## amorphous Si3N4 with 4.3 NH2/nm² and 4.3 NH/nm², band of the symmetric N-H stretch of weakly hydrogen-bonded NH2 bonded to Si (mixed with the symmetric N-H stretch of weakly hydrogen-bonded NH2 bonded to Hf and Si; one mode per cell) at the reacting site after the step N-H* + HfCl4 → N-HfCl3* + HCl, computational cell 1.2 nm² in area
GGA-PBEsol results
remark: not checked against measurements; one small patch, and a learned potential made the glass; the product may have lower forms
infrared band strength per cell for out-of-plane polarisation: 7.1 km/mol

## a Ge dangling bond (backed by three Ge) with added Cl near the interface of GeO2 on Ge(001), 0.8 Å into the Ge from interface 1
HSE06 results
remark: one site in one model; the site was built around H, so may be tight; a lower structure may be missing; not checked against measurements
passivation reaction energy referenced to molecular Cl2 (EF at Ge mid-gap, negative = exothermic): -1.16 eV
ΔE_rxn for passivation (HCl in, 1/2 H2 out, EF at Ge midgap, neg. = exothermic): -0.18 eV

## the reaction BHCl* → BCl* + H* on Rh(100)
harmonic transition-state theory on rev-vdW-DF2 results
remark: this method missed its lab check on barriers; the saddle is mainly another motion than the bond's breaking
log₁₀ of the forward rate constant kf (s⁻¹) at 200 °C: 11.7
log₁₀ of the forward rate constant kf (s⁻¹) at 300 °C: 12.0
log₁₀ of the forward rate constant kf (s⁻¹) at 400 °C: 12.2
log10 of the reverse rate constant in s⁻¹ at 300 °C, per site at unit coverages: 2.8

## amorphous In-Ga oxide (In:Ga = 2:1), In atom (bonded to 5 O; 3.56 Å from the defect) at interstitial H (charge -1; as H on metal; nearest metals In at 1.8 Å, In at 2.3 Å, Ga at 2.5 Å, In at 3.2 Å and Ga at 3.5 Å)
r²SCAN results
remark: such values missed their lab check, which had only other elements; a learned potential made the glass; usually not the lowest form at this charge
quadrupole coupling constant C_Q of ¹¹⁵In: 367 MHz
quadrupolar asymmetry: 0.08